Crystal  Space group  Case  Theory  Remark  Result
Mg3Cd2Zn3S8  Pm  neutral Mg vacancy (site 1 of 3), 32-atom cell  r²SCAN+D4  -  total spin moment ms of the cell 1.999 μB; largest local spin magnetic moment μ_spin 0.364 μB
Pt5NiAs  No. 47  phosphorus incorporated on the arsenic sublattice (PAs), 1 in 4  HSE06  doubtful: the run may have ended in a false, metastable or unconverged electronic or spin state  N(E) within ~0.4 eV of EF 0.327 states/eV per atom; largest local spin magnetic moment μ_spin 1.630 μB
Hf8C3N2  No. 12  selenium incorporated on the carbon sublattice (SeC) (site 2 of 2), 1 in 6  r²SCAN+D3(BJ)+SOC  -  N(E) within ~0.4 eV of EF 0.434 states/eV per atom
ReSeTe  No. 2  -  rVV10  -  compression modulus 48 GPa
SrCoO6At  P312  neutral O interstitial, 27-atom cell  TASK  doubtful: differences from other cells or methods may come from unequal k-meshes, smearings or other settings  largest local spin magnetic moment μ_spin 1.219 μB
RbKAuSb  No. 40  neutral gold-on-antimony antisite defect (AuSb), 32-atom cell  HSE06  -  calculated widest DOS gap near the Fermi level EF 0.796 eV; calculated gap between the highest occupied and lowest unoccupied levels 0.796 eV
TiNb3CN3  No. 221  neutral niobium-on-titanium antisite defect (NbTi), 32-atom cell  SCAN+rVV10  -  N(E) within ~0.4 eV of EF 0.441 states/eV per atom
Nb2W3Mo2  R-3m  neutral W vacancy (next to 1 Mo, 3 Nb and 4 W), 28-atom cell, from the pure elements  HSE06  doubtful: it includes the strain energy of another functional's geometry  formation energy 4.90 eV